## Si substituting for C near the interface of nitrided SiO2 with 4H-SiC(11-20), on the 4H-SiC side, 2.1 Å from interface 2, site with 4 Si nearest neighbors
r²SCAN results
remark: one site in one model; the same calculation in HSE06 missed its lab check
(+1/0) charge transition level above the VBM of 4H-SiC: 0.00 eV